crystal, symmetry, case, theory, remark, result
MoCoNi2Si5, Imm2, "(010) surface, 5.7 Å film", r2SCAN+rVV10, -, density of states within about 0.2 eV of the Fermi level 0.370 states/eV per atom
SrAgO2, P4/mmm, "neutral oxygen vacancy (VO), 32-atom cell, from the pure elements", MACE-MPA-0 (machine-learned potential), -, formation energy 1.65 eV
Ca2N2S, C2/c, "(010) surface, 3.9 Å film", LDA, doubtful: it includes the strain energy of another functional's geometry, surface energy 0.90 J/m2
CaGa4, I4/mmm, "(100) face, 6.5 Å film", GGA-PBEsol, -, work function 4.16 eV
ScSCl, Pmmn, "zirconium-on-scandium substitution (ZrSc), 1 in 8", rev-vdW-DF2, -, substitution energy 1.31 eV
TiNiCuZn, F-43m, "manganese-on-titanium substitution (MnTi), 1 in 8", GGA-PBEsol, -, density of states within about 0.4 eV of the Fermi level 0.682 states/eV per atom; spin polarisation near the Fermi level -3.55 %; net spin moment of the cell 2.9 μB; largest spin moment on one atom 3.164 μB
Cd5HgSeTe5, P3m1, "antimony-on-mercury substitution (SbHg), 1 in 4", HSE, "doubtful: a missing or small moment may come from starting with too little spin, or none", computed widest gap near the Fermi level 0.676 eV; computed gap between filled and empty levels 0.000 eV; net spin moment of the cell 0.000 μB; largest spin moment on one atom 0.000 μB
MgAuBiTe3, P21/m, -, GGA-PBEsol, -, formation energy -0.31 eV/atom
IrCu, C2/m, "(100) face, 10.7 Å film", MS-B86bl, doubtful: it includes the strain energy of another functional's geometry, surface energy 1.93 J/m2
W3MoCr2, P4/mmm, "(101) surface, 11.6 Å film", r2SCAN+rVV10, -, surface energy 4.11 J/m2
SrLa2Ag, P4mm, "(110) surface, 8.0 Å film", PET-OMAD-S (machine-learned potential), -, surface energy 0.53 J/m2
ZrPd4Zn5, P4/mmm, "(110) face, 8.7 Å film", HSE, -, work function 4.38 eV
CsTiTe2, C2/c, -, r²SCAN, -, magnetic moment 0.25 μB/atom
WSTe, F-43m, -, LDA, -, density of states within about 0.4 eV of the Fermi level 0.664 states/eV per atom
ZnTaVO6, Cm, -, PBEsol+U, doubtful, electron effective mass 2.54 m_e
Ta7Mo, P2/m, "neutral tantalum-on-molybdenum antisite defect (TaMo), 32-atom cell", HSE12s, -, density of states within about 0.4 eV of the Fermi level 1.011 states/eV per atom